Simulation summary

r2SCAN+rVV10 run on bare β-Si3N4(0001), reaction AlMe2* → AlMe* + Me* (further dissociation; following AlMe3 → AlMe2* + Me*; the grafted Al is bonded to three N and one Si of the surface), A_cell = 1.50 nm² (remark: a ligand had already left the adsorbed group, unlike in the equation; the starting fragment isn't quite the equation's) finished: product bond length r(C–Si) for the newly formed bond = 1.87 angstrom